Cmcm VB(010) on F-43m GaN(110) / r²SCAN+rVV10 / shortest nearest-neighbor distance across the interface 1.85 Å / interface dipole Δ -0.71 eV
Fd-3m NdMg2(110)/Fd-3m ZnGa2O4(110) stack / r²SCAN+rVV10 / shortest nearest-neighbor distance across the interface 1.99 Å / interface dipole Δ -0.93 eV
Cmcm CrB(010) on C2/m Al2O3(100) / r²SCAN+rVV10 / shortest nearest-neighbor distance across the interface 2.07 Å / interface dipole Δ 1.06 eV
Pnma MoGe2(001)/F-43m AlSb(110) stack / r²SCAN+rVV10 / shortest nearest-neighbor distance across the interface 2.59 Å / interface dipole Δ -0.05 eV